First-principles data

ordered Cs2AuAs0.5Sb0.5 [Amm2] by PET-OMat-S (machine-learned potential) -> polycrystalline shear modulus in the Voigt-Reuss-Hill approximation 4.21 GPa, Hill Young's modulus EH 11.45 GPa, Poisson's ratio from the Hill-averaged bulk and shear moduli 0.359, speed of sound (longitudinal, polycrystalline) 1.847 km s⁻¹, shear sound speed (polycrystalline) 0.865 km s⁻¹, Debye temperature (elastic) 83.82 K
Na2AlH5 [P4/mmm] by PET-OMAD-S (machine-learned potential) (remark: without LO-TO splitting) -> highest Γ-point phonon frequency 1893 cm-1
FeMgRbCsH6 [P3m1] by HSE06 -> lattice constant a 6.173 angstrom, c-axis lattice parameter 4.791 angstrom, mass density 3.199 g/cc, mean nearest-neighbour distance 1.949 angstrom
Ni9Hf2Mg [P4/mmm], (001) biaxial strain, ε = +0.8% by GGA-PBEsol -> net spin moment 0.07 μ_B/atom
Pt6Rh2CoSc3 [C2/m], (001)-plane biaxial strain: -3.6%, cell clamped out of plane by HSE06 -> density of states within about 0.4 eV of the Fermi energy 0.384 states/eV per atom, spin polarization P close to the Fermi level 3.44 %, highest spin magnetic moment among all atomic sites 2.418 μB, strain energy 68.56 meV atom⁻¹, mean biaxial stress (tension positive) -22.24 GPa
Sr5S4Se [C2/m] by HSE03 -> calculated energy gap 3.09 eV
W4Cr9 [R-3m], -2.4% biaxial strain in the (0001) plane by HSE06 -> density of states within about 0.4 eV of the Fermi energy 0.662 states/eV per atom, strain energy 28.31 meV atom⁻¹, mean biaxial stress (tension positive) -15.98 GPa
Y3Co7Ni2 [R-3m] by SevenNet-0 (machine-learned potential) -> K0 123 GPa
PtCdBa [P4/nmm], (001) biaxial strain, ε = -1.2% by r²SCAN -> mean atomic volume 27.1 Å³/atom
In2Cu2CaS5 [P1] by GGA-PBEsol -> formation enthalpy -0.75 eV atom⁻¹
In2IrSr [Cmcm] by OFR2 -> density of states within about 0.2 eV of the Fermi energy 0.492 states/eV per atom
ordered In2.5Ga0.5Te4 [I-4] by r²SCAN -> mean atomic volume 33.3 Å³/atom
TlLa2NaTe4 [P2/m] by HSE06 -> mean atomic volume 36.8 Å³/atom
Pt2NbSSe5 [P3m1] by LDA -> density of states within about 0.2 eV of the Fermi energy 0.308 states/eV per atom
CCl2F3I [Cmce] by rVV10 -> calculated energy gap 1.81 eV
cadmium sulfide (CdS) [R3m] by r²SCAN -> effective mass of electrons 0.16 m_e [experiment: CdS (P63mc): electron mass 0.2 m_e (at Γ)]